Computed values

SevenNet-l3i5 (machine-learned potential) gives Cd2OTe (space group I-42d) a ΔH$_f$ of -0.66 eV atom⁻¹.

rVV10 predicts that a sheet of NdBr3 (space group Cmcm) (2 layers) has a directional harmonic mean hole mass ⟨1/m$_h$*⟩⁻¹ of 1.186 m_0 and a maximum local spin moment of 3.047 Bohr magnetons.

BEEF-vdW predicts that neutral antisite germanium on the vanadium sublattice (Ge$_\text{V}$) (site 3 of 4) in vanadium tungsten germanide (V$_6$WGe) (space group No. 38) (32-atom cell, from the pure elements) (remark: doubtful: it includes the strain energy of another functional's geometry) has a formation energy E$_f$ of 0.52 eV.

rVV10 gives vanadium tin platinum selenide (VSnPt$_2$Se$_8$) (space group No. 12) a ΔH$_f$ of -0.37 eV atom⁻¹.

rVV10 gives a (110) film of intermetallic NbPt$_4$Pd$_2$ (about 11 Å thick (on the ordered crystal's own axes)) a workfunction of 5.33 eV.

HSE06@PBE gives a neutral tellurium monovacancy (VTe) (site 2 of 2) in a sheet of Mo$_5$Se$_8$Te$_2$ (30-atom cell) (remark: doubtful) an electron affinity χ of 3.97 eV.

HSE06 hybrid DFT predicts that a (010) film of intermetallic Mg$_3$In$_2$Ga (about 14 Å thick ({110} on the underlying tetragonal axes), with Ge for the outermost Ga) (remark: doubtful) has a DOS near E$_F$ (about ±0.2 eV) of 0.320 states/eV per atom.

r2SCAN meta-GGA gives Ca$_2$Sn$_2$Se$_3$S (space group No. 139) a ΔH$_f$ of -1.38 eV atom⁻¹.

DD-r2SCANH gives a cadmium dopant on a gallium site (CdGa) (site 1 of 4) in Ga$_4$AlP$_3$As$_2$ (space group No. 160) (1 in 16) (remark: doubtful) a total magnetic moment per cell of 0.000 Bohr magnetons and a maximum local spin moment of 0.000 Bohr magnetons.

HSE06 hybrid DFT gives cesium sodium lithium bromide (Cs$_2$Na$_2$LiBr$_5$) (space group No. 12) a ρ of 3.468 g/cc, an average nearest-neighbor distance of 3.030 Å, a cell length a of 16.12 Å, a b of 4.571 Å, a unit-cell edge length c of 11.35 Å and a cell angle beta (conventional cell) of 124.7 °.

PBEsol+DMFT predicts that a (001) film of iron arsenide (FeAs) (about 9 Å thick, with Sb for the outermost As) has a maximum dynamically screened moment of a d shell in the paramagnetic state of 1.821 Bohr magnetons, a maximum equal-time d-shell moment of 2.283 Bohr magnetons and a quasiparticle mass renormalisation of 3.303.

r2SCAN+SOC gives a neutral Cd-on-Pb antisite (site 2 of 3) in Pb3Cd3S5Se (space group P1) (24-atom cell, from the pure elements) (remark: doubtful: it includes the strain energy of another functional's geometry) a formation energy E$_f$ of -0.20 eV.

HSE06 hybrid DFT gives the (110) surface of In2PSb (space group I-42d) (4.4 Å film) an electron affinity χ of 3.38 eV.

HSE12s predicts that the (100) face of AlB$_2$As$_3$ (space group No. 119) (7.1 Å film) (remark: doubtful: it includes the strain energy of another functional's geometry) has an E$_{surf}$ of 1.05 J m⁻².

PBEsol+DMFT gives zirconium nickel oxide (Zr$_3$NiO) (space group No. 63) a maximum dynamically screened moment of a d shell in the paramagnetic state of 0.035 Bohr magnetons and a maximum equal-time d-shell moment of 1.059 Bohr magnetons.

DFT (PBEsol) predicts that a tungsten dopant on a titanium site (WTi) in intermetallic ScTi$_2$Al$_4$ (space group No. 139) (1 in 8) has a DOS near E$_F$ (about ±0.4 eV) of 0.793 states/eV per atom.